Simulation summary

- hydrogenated amorphous silicon carbonitride (a-SiCN:H, 39 at.% H, Si36N22C28H54 cell), reaction Si-CH3 + HCl → Si-Cl + CH4 of one molecule with one Si-CH3 bond, single typical site, bond length 1.87 Å, first shell of target Si: 4 C, of leaving C: 3 H and 1 Si, angles to the bond at C: 111°, 111°, 112°: r2SCAN+rVV10 (remark: not checked against measurements; the glass is a bond-switching model) energy of the molecule beside the bond before it reacts (relative to the free gas and the empty glass) -0.61 eV
- organosilicate glass (SiCOH) with two methyl groups to three Si (modelled as Si27C18O45H54), reaction Si-O + HF → Si-F + H-O of one molecule with one Si-O bond, at one 1.64 Å bond picked for a low transition state, with the attacked Si bonded to 3 O and 1 C, and the leaving O to 2 Si at an angle of 127° to the bond: rev-vdW-DF2 on r2SCAN+rVV10 geometries (remark: not checked against measurements; the glass is a bond-switching model) energy of the molecule beside the bond before it reacts (relative to the free gas and the empty glass) -0.36 eV
- SiBCN (amorphous, 8 at% H, model formula Si28B24N54C8H10), reaction B-C + NH3 → B-NH2 + H-C of one molecule with one B-C bond, single typical site: bond length 1.62 Å, B under attack with 2 N and 1 C neighbors, departing C with 3 B and 1 Si neighbors at 104°, 113° and 133° to the bond: r2SCAN on r2SCAN+rVV10 geometries (remark: not checked against measurements; the glass is a bond-switching model; other bonds change too; this glass's gap and easiest reactions may be those of defects) energy of the molecule beside the bond before it reacts (relative to the free gas and the empty glass) -0.60 eV
- Si28B6P4O75 model of BPSG with three B and two P for every 14 Si, reaction Si-O + H2 → Si-H + H-O of one molecule with one Si-O bond, for one representative 1.62 Å Si–O bond, attacked Si coordinated by 4 O, leaving O by 2 Si, Si–O–Si angle 136°: rev-vdW-DF2 on r2SCAN+rVV10 geometries (remark: not checked against measurements; the glass is a bond-switching model) energy of the molecule beside the bond before it reacts (relative to the free gas and the empty glass) 0.25 eV
- amorphous-phase SiO2, reaction Si-O + HF → Si-F + H-O of one molecule with one Si-O bond, scission of one 1.65 Å bond chosen for its low-energy product, with 4 O around the attacked silicon and 2 Si subtending 157° at the leaving oxygen: r2SCAN+rVV10 (remark: not checked against measurements; a learned potential made the glass) energy of the molecule beside the bond before it reacts (relative to the free gas and the empty glass) -0.29 eV
- F-doped silicon oxide (SiOF) with 7 at.% F (amorphous Si36F8O68 model), reaction Si-O + HF → Si-F + H-O of one molecule with one Si-O bond, for one representative 1.62 Å Si–O bond, attacked Si coordinated by 4 O, leaving O by 2 Si, Si–O–Si angle 142°: r2SCAN on r2SCAN+rVV10 geometries (remark: not checked against measurements; the glass is a bond-switching model) energy of the molecule beside the bond before it reacts (relative to the free gas and the empty glass) -0.37 eV
- hydrogenated amorphous silicon-carbon alloy (a-SiC:H) with 42 at.% H (model composition Si40C44H60), reaction Si-H + NH3 → Si-NH2 + H2 of one molecule with one Si-H bond, at one 1.48 Å bond picked as typical, with the attacked Si bonded to 1 H, 1 C and 2 Si, and the leaving H to 1 Si: r2SCAN+rVV10 (remark: not checked against measurements; the glass is a bond-switching model) energy of the molecule beside the bond before it reacts (relative to the free gas and the empty glass) -0.22 eV